zinc-blende cadmium(II) sulfide, platinum on the cadmium site by r2SCAN meta-GGA -> Bader charge of the Pt atom (defect charge 0) 0.33 e, Bader charge of the Pt atom (defect charge -1) 0.08 e